DFT results

Q: What does PET-OMat-S+D3(BJ) (machine-learned potential) give for CsAlSi in P6<sub>3</sub>/mmc?
A: The volume is 31.9 Å³/atom.

Q: What does LDA give for SnGe5Si2 in Pmm2?
A: The volume is 22.5 Å³/atom.

Q: What does LDA give for Mg2Al in P63/mmc?
A: The volume is 20.0 Å³/atom.

Q: What does LDA give for Ca<sub>2</sub>SnPb<sub>3</sub>Te<sub>6</sub> in C2?
A: The volume is 31.4 Å³/atom.

Task: estimate the r2SCAN result for CdAg<sub>6</sub>Al in P4/mmm.
Answer: volume 17.3 Å³/atom

Q: What does r2SCAN give for ScPdSn in F-43m?
A: The volume is 21.6 Å³/atom.

Task: estimate the MS-PBEl result for WInO<sub>4</sub> in Cmmm (+3% biaxial strain parallel to (001)).
Answer: volume 12.8 Å³/atom

Q: What does HSE03 give for B1 magnesium selenide?
A: The volume is 20.4 Å³/atom.

Q: What does HSE06 give for Pb<sub>2</sub>AlNbO<sub>6</sub> in Fm-3m?
A: The volume is 12.0 Å³/atom.

Q: What does r2SCAN give for ZrCuSn in P6<sub>3</sub>mc?
A: The volume is 18.8 Å³/atom.

Task: estimate the PBEsol result for Ga<sub>2</sub>Ge in C2/m (remark: doubtful: the cells may differ in a second way, such as a distortion that only some of them made, so their differences needn't come from the stated change).
Answer: volume 18.1 Å³/atom

Q: What does MACE-MPA-0 (machine-learned potential) give for LaYInCd in F-43m?
A: The volume is 28.6 Å³/atom.

Task: estimate the PET-MAD-S 1.6 (machine-learned potential) result for B3NP2 in Imm2 (-1.5% uniaxial strain along [010]).
Answer: volume 9.5 Å³/atom

Q: What does r2SCAN give for GeSn2Si in Cm?
A: The volume is 29.6 Å³/atom.

Q: What does r2SCAN give for Ta<sub>3</sub>In in Cmmm?
A: The volume is 18.8 Å³/atom.

Q: What does PBEsol give for PdAl in R-3m?
A: The volume is 14.1 Å³/atom.